Computed values

Q: What does r²SCAN+rVV10 give for BaFeNS [Cmcm, No. 63]?
A: The total magnetic moment per atom is 0.0 Bohr magnetons per atom.